Simulation summary

Q: What does r²SCAN0 give for SiO₂ in #9 (under biaxial strain of -0.75% in the (001) plane)?
A: The calculated band-gap energy is 8.54 eV.
When unstrained SiO2 (phase not stated) is measured, the band gap is 9.0 eV (300 K).

Q: What does r²SCAN+rVV10 give for MoWSTe₃ in #156?
A: The calculated band-gap energy is 0.00 eV.

Q: What does r²SCAN give for CsBiSe₂ in #166?
A: The calculated band-gap energy is 1.35 eV.

Q: What does HSE give for Ru2VO6 in P42/mnm (on the lattice of Ta2VO6)?
A: The calculated band-gap energy is 0.00 eV.

Q: What does HSE give for Cu₄Y₃As₄ in #71?
A: The calculated band-gap energy is 0.00 eV.

Task: estimate the HSE result for Ba₄SO₃ in #215.
Answer: calculated band-gap energy 3.57 eV

Task: estimate the HSE result for Zn₃Sn₃SeTe₅ in #10.
Answer: calculated band-gap energy 0.00 eV

Task: estimate the GAM result for NiRh3Co4 in P4mm (-2.25% uniaxial strain along [110]).
Answer: calculated band-gap energy 0.00 eV

Q: What does r²SCAN give for Bi₂InTe₄ in #55 (remark: doubtful: it relaxed to a cell whose proportions differ from the given one's by over 8%)?
A: The calculated band-gap energy is 0.00 eV.

Task: estimate the PBEsol+DMFT result for AgCo₄Ta₃ in #156.
Answer: calculated band-gap energy 0.00 eV

Q: What does r²SCAN give for AgPdHf in #107 (under uniaxial strain of +0.5% in the [110] direction)?
A: The calculated band-gap energy is 0.00 eV.

Q: What does HLE17 give for Hg₃PbS₃Te in #160?
A: The calculated band-gap energy is 0.47 eV.

Q: What does HSE give for Ga₃BN₃P in #8 (at a pressure of 3 GPa) (remark: doubtful)?
A: The calculated band-gap energy is 0.53 eV.

Q: What does HSE give for Ni₄YSi₆ in #121 (at the lattice parameters of YRu₄Si₆)?
A: The calculated band-gap energy is 0.00 eV.

Task: estimate the GGA-PBEsol result for Ga₂SbAs in #65 (remark: doubtful: a label or description may not fit the structure that was computed).
Answer: calculated band-gap energy 0.00 eV
As measured, GaAs0.5Sb0.5 (alloy, F-43m) has a band gap of 0.81 eV.

Task: estimate the GW (G₀W₀@PBE) result for Cd3Mg3SSe5 in P3m1.
Answer: calculated band-gap energy 2.26 eV